First-principles data

DFT-HSE06 run on ferroelectric LN, Au replacing Nb (remark: spin-orbit coupling matters here, and is left out; less sure for a partly filled d or f shell; the host's gap is unsure) finished: (0/2−) defect level above the top of the valence band = 2.51 eV, (0/2−) defect level below the bottom of the conduction band = 2.62 eV
DFT-HSE06 run on wurtzite aluminum nitride (P6_3mc), N self-interstitial, total spin moment of 2 μB in the +1 charge state and 1 μB in the 0 charge state finished: (1+/0) defect level above the top of the valence band = 2.22 eV, (1+/0) defect level below the bottom of the conduction band = 3.38 eV
DFT-r2SCAN run on wurtzite gallium(III) nitride, complex formed by F at an interstitial site and P replacing N, net magnetization 0 μB (q = +3), 1 μB (q = +2), metastable geometry for q = +3 (remark: it has rearranged away from the named sites; one charge is never the lowest (negative U); one charge would lose its carrier to a band; this method missed its lab check) finished: (3+/2+) defect level above the top of the valence band = -0.31 eV, (3+/2+) defect level below the bottom of the conduction band = 2.67 eV
DFT-r2SCAN run on c-silicon, complex formed by Pt on a lattice site and B on a lattice site, total spin moment of 1 μB in the 0 charge state and 0 μB in the -1 charge state (remark: this method missed its lab check) finished: (0/1−) defect level above the top of the valence band = 0.55 eV, (0/1−) defect level below the bottom of the conduction band = 0.22 eV
DFT-HSE06 run on α-aluminium oxide, complex formed by a vacant O site and N replacing O, total spin moment of 0 μB in the +1 charge state and 1 μB in the 0 charge state finished: (1+/0) defect level above the top of the valence band = 4.10 eV, (1+/0) defect level below the bottom of the conduction band = 4.02 eV
r2SCAN with HSE06 band edges run on luzonite Ga3AlAs4 (P-43m), Fe on Al's site, an ordered alloy (remark: less sure for a partly filled d or f shell; this method missed its lab check) finished: (0/1−) defect level above the top of the valence band = 0.81 eV, (0/1−) defect level below the bottom of the conduction band = 0.86 eV
DD-r2SCAN run on monoclinic hafnium dioxide (P2_1/c), complex formed by Cu at an interstitial site and Ba replacing Hf, minimum-energy configuration at every charge state (remark: not checked against measurements) finished: (0/1−) defect level above the top of the valence band = 3.43 eV, d(E_T − E_V)/dp, 0/-1 level = -22 meV/GPa, pressure coefficient of the depth of the (0/-1) charge transition level below the conduction band edge = 30 meV/GPa
DD-r2SCAN run on zinc blende gallium(III) arsenide (F-43m), complex formed by Te replacing As and a Ga antisite on the As site, minimum-energy configuration at every charge state (remark: the spin is unsure) finished: (1+/0) defect level above the top of the valence band = 0.17 eV, d(E_T − E_V)/dp, +1/0 level = -20 meV/GPa, pressure coefficient of the depth of the (+1/0) charge transition level below the conduction band edge = 134 meV/GPa
DFT-HSE06 run on 4H-silicon carbide, complex formed by H at an interstitial site and As replacing Si, at the h site of Si, total magnetic moment 0 μ_B for q = +2 and 1 μ_B for q = +1, metastable configuration for q = +1 (remark: one charge is never the lowest (negative U); the pair isn't bound at some charges) finished: (2+/1+) defect level above the top of the valence band = 2.02 eV, (2+/1+) defect level below the bottom of the conduction band = 1.12 eV
r2SCAN with HSE06 band edges run on ordered Hf0.5Zr0.5O2 (P-1), Rh replacing Hf, ordered alloy (remark: less sure for a partly filled d or f shell; the host's gap may be too narrow) finished: (1−/3−) defect level above the top of the valence band = 4.05 eV, (1−/3−) defect level below the bottom of the conduction band = 1.33 eV